First-principles data

rSCAN predicts that Hf6TiN7 [R-3m] (remark: doubtful: it includes the strain energy of another functional's geometry) has a ΔHf of -2.00 eV atom⁻¹.

PBEsol predicts that NaCaClBr2 [Cmcm] has a mean atomic volume of 27.1 A^3/atom.

BEEF-vdW predicts that Au substituting for Fe in L12 Fe3Pt [Pm-3m] (1 in 24) (remark: doubtful: it includes the strain energy of another functional's geometry) has a substitution energy of 0.47 eV.

PBEsol gives Ga2AlBAs4 [R3m] a lowest q = 0 optical phonon frequency ν_opt (minus sign if imaginary) of 51.53 cm-1.

HSE06 gives Pt replacing Au (Pt_Au) in Sc4AuGa3 [P4/mmm] (1 in 4) a substitution energy of -1.17 eV.

rVV10 gives ZrSn2S4Se2 [C2/m] a mean atomic volume of 24.8 A^3/atom.

r2SCAN gives a neutral vacancy on the Sr sublattice (V_Sr) in SrCaNI [P-6m2] (32-atom cell) a net spin magnetisation per cell of 2 μB and a highest spin magnetic moment among all atomic sites of 0.593 μB.

r2SCAN gives RbCdGeAs2 [P-1] a theoretical largest energy gap near the Fermi level of 1.054 eV and a theoretical highest occupied to lowest unoccupied eigenvalue gap of 1.054 eV.

PBEsol predicts that a neutral Zr interstitial (Zr_i) in ZrPS [C2/m] (30-atom cell, from the pure elements) has an energy of formation of 1.19 eV.

r2SCAN gives HfZr3Ir4Sb4 [P-42m] a compression modulus of 151 GPa.

r2SCAN gives Ge replacing P (Ge_P) (site 3 of 3) in ordered GaP0.875As0.125 [Fmm2] (1 in 14) a cell length a of 7.709 Å, a b lattice parameter of 15.51 Å, a unit-cell parameter c of 11.08 Å, an average of the 4 shortest interatomic distances from the doping site of 2.421 Å and a relative change in volume per atom of 0.799 %.

PBEsol gives zircon-type LuCrO4 a net magnetization of 0.17 μ_B/atom.

PBEsol gives Pb4CdSTe4 [C2/m] (remark: doubtful: the k-points may have missed a band edge, or a crossing of bands) a theoretical largest energy gap near the Fermi level of 0.423 eV and a theoretical highest occupied to lowest unoccupied eigenvalue gap of 0.423 eV.

PBEsol predicts that a (110) slab of ordered MgZr0.5Ti0.5 (about 8 Å thick, with Zn for the outermost Mg) has an average nearest-neighbor distance of 2.754 Å, a thickness t measured between outermost atomic centres of 6.189 Å and a nearest-neighbour distance from a substitution site to the rest of the slab of 2.703 Å.

r2SCAN gives a neutral Y interstitial in Y4CNSe2 [P2/m] (32-atom cell) a largest displacement magnitude among host-lattice atoms of 0.547 Å.

r2SCAN+rVV10 gives Mg substituting for Mn (site 1 of 2) in BiInMn2O6 [R3] (1 in 8) (remark: doubtful: it includes the strain energy of another functional's geometry) a substitution energy of -1.52 eV.

PBEsol predicts that the (010) face of Sr8RhAu2 [C2/m] (9.6 Å film) has a WF of 2.48 eV.

HISS gives Sr2MgAu3Ga4 [P-4m2] a D(E) averaged from about 0.4 eV below to about 0.4 eV above EF of 0.394 states/eV per atom.

TPSS gives the (11-20) face of Al2BP2As [P3m1] (9.2 Å film) (remark: doubtful: it includes the strain energy of another functional's geometry) a surface energy per unit area of 0.76 J m-2.

r2SCAN gives a neutral vacancy on the La sublattice (V_La) in La6Ga2NO [Fm-3m] (30-atom cell) an average nearest-neighbor outward relaxation at the defect site of 0.232 Å and a largest displacement magnitude among host-lattice atoms of 0.849 Å.

SevenNet-l3i5 (machine-learned potential) predicts that Zn4RuO6 [R-3c] has an isotropic shear modulus μ (Hill approximation) of 36.40 GPa, a polycrystalline Young's modulus (Hill) of 98.93 GPa, a C11 of 186.9 GPa, a C12 of 93.67 GPa, a C13 of 79.43 GPa and a C33 of 174.6 GPa.

r2SCAN predicts that a neutral vacancy on the Mo sublattice (V_Mo) (site 1 of 2) in Ta3Mo2 [P4/mmm] (40-atom cell) has an average nearest-neighbor outward relaxation at the defect site of -0.018 Å and a largest displacement magnitude among host-lattice atoms of 0.029 Å.

r2SCAN+D3(BJ)-ATM+SOC gives Nb replacing Zr (Nb_Zr) in ZrSiC2 [P3m1] (1 in 9) (remark: doubtful) a substitution energy of 0.81 eV.

HSE03 gives the (110) face of VHfTaC3 [I4mm] (4.4 Å film) (remark: doubtful: it includes the strain energy of another functional's geometry) a surface energy per unit area of 1.66 J m-2.